Simulation summary

ordered Ga0.5Al0.5Sb (No. 160), neutral Sb-site vacancy (next to 4 Al), 32-atom supercell, referenced to the pure elements | r²SCAN+SOC (remark: doubtful: it includes the strain energy of another functional's geometry) | formation energy: 3.80 eV
CuNiZr4 (100) surface (No. 97), 13.1 Å slab | DFT-LDA | work function: 3.42 eV
Ni3Sb (I4/mmm), (100) surface, 7.3 Å film | r2SCAN meta-GGA | work function: 4.66 eV
Bi4Ti (001) surface (No. 15), 4.5 Å slab | r²SCAN+SOC | computed band gap: 0.00 eV